| formula | space group | theory | result |
|---|---|---|---|
| NbRuRhAl | No. 99 | GGA-PBEsol | Debye temperature from elastic constants 432.9 K |
| Ta3V | No. 225 | GGA-PBE | DOS near E_F (about ±0.4 eV) 1.452 states/eV per atom; mixing energy relative to V and Ta in the Im-3m structure 45.41 meV per atom |